Computed values

Task: estimate the r²SCAN+rVV10 result for tetragonal Ni11Ge2Se4 in P4mm, #99 (remark: the magnetic order is undecided).
Answer: maximum on-site magnetic moment 0.29 Bohr magnetons, magnetization 0.00 T, modulus of the electron spin polarization P(EF) 12 % and energy of the lowest non-ferromagnetic order relative to the ferromagnetic state -2 meV per magnetic atom

Task: estimate the r²SCAN+U result for Ni19FeO20 in C2/c.
Answer: maximum on-site magnetic moment 3.40 Bohr magnetons, magnetization 0.06 T and energy of the lowest non-ferromagnetic order relative to the ferromagnetic state -106 meV per magnetic atom

Task: estimate the r²SCAN result for orthorhombic Cu4Ge3O8(AsO4) in Pmm2, #25.
Answer: maximum on-site magnetic moment 0.55 Bohr magnetons, magnetization 0.00 T and energy of the lowest non-ferromagnetic order relative to the ferromagnetic state -10 meV per magnetic atom

Task: estimate the r²SCAN+U result for Ruddlesden–Popper Sr2FeO3F.
Answer: maximum on-site magnetic moment 3.78 Bohr magnetons, magnetization 0.00 T and energy of the lowest non-ferromagnetic order relative to the ferromagnetic state -214 meV per magnetic atom